First-principles data

TiN(111) bearing a full monolayer of O on the next N sites, one third of them capped with H, vs. amorphous SiO₂ at 4.1 OH/nm², initial uptake of (cyclopentadienyl)trimethoxohafnium with no inhibitor, precursor at 10 Pa / transition-state theory on rev-vdW-DF2//r2SCAN+rVV10 (no better than guessing on published processes) (remark: this method missed its lab check on sticking probabilities; first steps on ideal surfaces, not a film's selectivity; one patch of a glass that a learned potential made; the slab has a lower form; this approach missed its lab check on selectivity; uptake on oxidised TiN may be too high) / log10(rate on oxidised TiN / rate on SiO₂) at 150 °C: 0.0 / log10(rate on oxidised TiN / rate on SiO₂) at 250 °C: 0.3 / log10(rate on oxidised TiN / rate on SiO₂) at 350 °C: 1.6